First-principles data

crystal, symmetry, system, theory, remark, result
quartz (silica), #154, "interstitial iron (Fe_i), spin magnetic moments of 3 and 2 μB in charge states -1 and -2, respectively, metastable in charge state -2", HISS, "one vibration describes it poorly; from an extrapolated curve; such barriers missed their lab check, and real ones can be far lower", "nonradiative electron capture barrier in the Marcus approximation, charge state -1 before capture 0.23 eV"
"cleavage of iodine from surface-bound SiI4, with SiI3 and I both staying adsorbed, on tetragonal MoSi2(112) terminated by silicon", -, -, harmonic transition-state theory on RPBE//rev-vdW-DF2, an adsorbate has partly split; the saddle is mainly another motion than the bond's breaking, "200 °C forward rate constant, log10(k/s⁻¹) 5.1; 300 °C forward rate constant, log10(k/s⁻¹) 6.3; 400 °C forward rate constant, log10(k/s⁻¹) 7.2"
the second transition state in the aqueous cleavage of the Ge-O bond of Ge(OH)2F-OSiH3 (a cluster model of SiGe's oxide) by H3PO4, -, "3 further explicit waters, etchant at 1 mol/L, associative path; at this point: H transfer", ωB97M-V/SMD//B3LYP-D4, -, Wiberg bond index (WBI) for the Ge-O bond to the departing group 0.46; IAO-derived charge of the germanium center 1.79 e; charge of the departing O atom in the intrinsic atomic orbital basis -0.88 e
"a-InGaZnO4 (low density, 5.24 g/cc)", -, "Zn atom (neighbours O at 1.88, 1.92, 1.96 and 2.37 Å; nearest metal Ga at 2.90 Å), defect-free, melt-quenched sample 7", LAK ΔSCF on r²SCAN geometries, not checked against measurements; a learned potential made the glass, ΔBE(Zn 2p) relative to the Zn mean in the defect-free film 0.67 eV
rutile SnO2, P42/mnm, "N on O's site, with the pure elements as reservoirs", rev-vdW-DF2 with HSE06 band edges, not checked against measurements, defect formation enthalpy with the Fermi energy at midgap 4.70 eV; stable charge state q at midgap E_F 0.00 e
gaseous SiF2BrI⁻, -, "doublet, anion of: bromodifluoroiodosilane", ωB97X-D3(BJ), -, spin population (Hirshfeld) of the bromine atom 0.20; spin population (Hirshfeld) of the iodine atom 0.29
added oxygen atom in amorphous W2N, -, mean of the per-cell values, r²SCAN, not checked against measurements; a cell of the glass isn't fully settled; a learned potential made the glass, zero-point correction to the solution energy at the most stable site (from triplet O2 gas) 0.04 eV
5-layer stack of BN in Ab Ba Ab Ba Ab stacking, -, "site letters run upward through the stack, cations lowercase and anions uppercase", HSE06-D3(BJ) on r²SCAN+rVV10 geometries, not checked against measurements, ΔV (top vacuum − bottom vacuum) 0.0 mV; perpendicular 2D polarization P_⊥ (positive from bottom to top) 0.000 pC/m
cleavage of free YCl3(PH3)⁺ into YCl2(PH3) and Cl with the charge retained on the Cl fragment, -, -, ωB97M-V//ωB97X-D3(BJ), not checked against measurements, dissociation energy (T = 0 K) 8.99 eV
the gas-phase ligand exchange MoOCl4 + BH3 → MoH(O)Cl3 + BH2Cl, -, -, ωB97M-V//ωB97X-D3(BJ), not checked against measurements, "heat of reaction ΔH at 298 K -58.8 kJ/mol; reaction Gibbs free energy (T = 100 °C, p = 1 bar) -70.7 kJ/mol; reaction Gibbs free energy (T = 200 °C, p = 1 bar) -73.9 kJ/mol; reaction Gibbs free energy (T = 300 °C, p = 1 bar) -77.0 kJ/mol; reaction Gibbs free energy (T = 400 °C, p = 1 bar) -80.0 kJ/mol"
(110)-oriented MgF2 surface, -, "reaction Mg* + 2 F* + pyridine(g) → Mg vacancy + MgF2(py)(g) (py = pyridine) at a top Mg atom (originally bonded to 5 F), surface unit cell of 1.58 nm²", ωB97M-V//r²SCAN+rVV10, not checked against measurements, "overall reaction energy, normalized per atom removed 4.51 eV"
interstitial H in amorphous In-Ga-Zn oxide (In:Ga:Zn = 4:2:3), -, "168-atom sample no. 2, Fermi level at the conduction band minimum, against ½H2", r²SCAN, a learned potential made the glass; not checked against measurements, "formation energy at the most stable site in charge state +1 -1.53 eV; energy of formation at the most favourable site (charge -1, only the hydride included at -1) 0.66 eV"